Calculated properties

Mg3RuPd2Sn3 (P-62m); r²SCAN; cell length a: 7.594 angstrom; unit-cell edge length c: 3.337 angstrom
AsNbO$_4$ (P$\bar{1}$), neutral $\mathrm{Nb_{i}}$ center, simulation box of 36 atoms; HSE06+D3(BJ); calculated HOMO-LUMO energy gap ΔE$_{HL}$: 1.724 eV; cell spin magnetic moment: 1 Bohr magnetons; highest spin magnetic moment among all atomic sites: 0.571 Bohr magnetons
Pt3Pd (P63/mmc), (0001) surface, 9.3 Å film; r²SCAN; average nearest-neighbor distance: 2.733 angstrom; film thickness (nucleus to nucleus): 7.175 angstrom; shortest interatomic distance d$_{min}$: 2.726 angstrom
LiSr$_4$Nb$_3$O$_{12}$ (Im$\bar{3}$m); mBEEF (remark: doubtful); hole effective mass (harmonic mean over directions): 1.368 m₀
Mo$_3$B$_2$ (P4/mbm), $\mathrm{Co_{Mo}}$ center (12-fold site), 1-in-18 replacement; PBEsol (remark: doubtful); substitution energy E$_{sub}$: -0.21 eV
Np$_2$Se$_5$ (P4$_2$/nmc), (001) surface plane, 10.3 Å thick layer; PBEsol (remark: doubtful: the k-mesh, or the interpolation on it, may be too coarse); highest spin magnetic moment among all atomic sites: 3.343 Bohr magnetons
SrRuPF (P4/nmm); PBEsol; lowest zone-centre optic mode frequency (negative when imaginary): 72.00 cm⁻¹
Al$_2$NP (Pmn2$_1$); r2SCAN+rVV10; calculated largest gap near E$_F$: 0.644 eV; calculated HOMO-LUMO energy gap ΔE$_{HL}$: 0.644 eV